Calculated properties

With r2SCAN-D4//ωB97X-D3(BJ), we obtain for the gas-phase dissociative ionization e⁻ + WOS2 → WS2 + O⁺ + 2 e⁻ (remark: not checked against measurements; a ground state's spin is unsure) a thermochemical threshold Eth(0 K) of 20.33 eV.
With r2SCAN+rVV10, we obtain for a C atom (in C3H5O2; bonded to 2 O and C) of reacted EtCOOH (split into C3H5O2 (on Si) and H (on O)) on dehydrated a-SiO₂ surface carrying free OH groups (1.4 per nm²) alongside strained, exposed Si atoms (coverage = 0.69/nm2) (remark: one small patch, and a learned potential made the glass; the surface is metastable, as it has a lower form; other products may be lower) a minimum C–O bond length of 1.21 Å, a largest bond length d(C–O) of 1.36 Å, a length of the C–C bond of 1.50 Å and a Δz above the uppermost heavy atom of the adsorbate-free surface of 1.0 Å.
Calculations on a C atom (bonded to 2 H and 2 C; one of 2 alike) of intact adsorbed Ru(EtCp)2 on pristine iridium (111) substrate (coverage = 0.98/nm2) with r2SCAN+rVV10 (remark: partly dissociated, with a bond stretched by over 18%; at best metastable, as a reacted form is lower) yield a minimum C–H bond length of 1.09 Å, a largest bond length d(C–H) of 1.10 Å, a shortest C–C bond length of 1.50 Å, a longest C–C bond length of 1.52 Å and a Δz above the uppermost heavy atom of the adsorbate-free surface of 5.0 Å.
With r2SCAN+rVV10 on rev-vdW-DF2 geometries, we obtain for an ordered monolayer of the thiol C2H6S (R-SH → RS* + ½ H2, R = ethyl) on pristine (111) facet of Ni (areal density 4.81 nm⁻², 1-molecule supercell) (remark: not checked against measurements) a SAM formation energy per molecule vs the unfunctionalized surface and gas-phase precursor (negative if exothermic) of -1.93 eV and a work function of the surface without the monolayer of 5.02 eV.
Calculations on the surface reaction TiF₄(ads) + AlI₂(ads) → AlFI₂(ads) + TiF₃(ads) on Al-terminated Al₃Ti(110) with rev-vdW-DF2 yield a r(Ti···F) of the scissile bond in the transition structure of 2.75 Å, a F-Al bond length in the transition state (forming bond) of 2.12 Å, a magnitude of the imaginary vibrational wavenumber at the saddle point, slab kept rigid of 150 1/cm, a net adsorbate charge at the transition state from Bader analysis of -2.59 e and a ZPVE correction to the forward barrier height of -0.03 eV.
With r2SCAN-D4//ωB97X-D3(BJ), we obtain for the gas-phase reaction SiCl3(CH2CH2CH3) + SiH3OH → SiCl2(OSiH3)(CH2CH2CH3) + HCl (second reactant: a molecular model of a lone silanol, in its smallest model; surface modeled: silica) (remark: not checked against measurements) a heat of reaction ΔH at 298 K of -33.9 kJ/mol.
With r2SCAN-D4//ωB97X-D3(BJ), we obtain for the gas-phase dissociation Rh(hfac)(C2H4) → Rh(C2H4) + hfac (hfac: hexafluoroacetylacetonato) (remark: not checked against measurements) a bond cleavage energy at 0 K of 3.97 eV.
Calculations on interstitially incorporated Mo in amorphous Zn₂SiO₄ (energetically preferred site of each cell, arithmetic mean over cells) with r2SCAN+rVV10 on r2SCAN geometries (remark: not checked against measurements; a learned potential made the glass) yield an E(4+/3+) - E_VBM of 0.70 eV.
With HSE06 on r2SCAN+rVV10 geometries, we obtain for polar orthorhombic (Pca21) ZrO₂ with Sc on 3.12% of the cation sites and F on 1.56% of the anion sites (stress-free, one SQS (Zr₃₁ScO₆₃F), homogeneous switching, polar layers become spacers and spacers become polar) (remark: another path to the same state is lower) a calculated bandgap energy (at the transition state) of 6.19 eV.
With rev-vdW-DF2//r2SCAN+rVV10, we obtain for the reaction ZnCl2(THF)2* + 2 H* (on O) → Zn vacancy holding 2 H + ZnCl2(THF)2(g) at a top Zn atom (originally bonded to 3 O) on adsorbate-free wurtzite ZnO(10-10) (1.34 nm^2 surface supercell) (remark: not checked against measurements; a state may be metastable) an energy cost of releasing the etch product from the surface into the gas phase of 2.66 eV.
With RPBE//r2SCAN+rVV10, we obtain for the reaction BH3(g) → BH2* + H* (dissociative adsorption) at two bonded surface atoms (bare Ge and bare Ge) on H-covered Si(110) surface, apart from the reacting sites (periodic surface cell, 1.25 nm²) (remark: r2SCAN+rVV10 missed its lab check on barriers) a transition-state energy relative to the adsorbed state of 0.15 eV, an energy of the transition state above the separated reactants of -0.54 eV and a reverse activation energy of 0.33 eV.
Calculations on Ga_As in cubic gallium arsenide (charge -1, spin 1/2, about C3v symmetry, nucleus: Ga with 4 As at 2.46 Å, 6.23 Å from the atom with the most spin, mean of 3 alike) with HSE06 yield a site spin magnetisation (Voronoi-cell integration) of 0.018 electrons, a s-orbital spin population in the atom's PAW sphere of 0.003 electrons, a p-orbital spin population in the atom's PAW sphere of 0.012 electrons and a d-projected spin magnetization within the atom's PAW sphere of 0.003 electrons.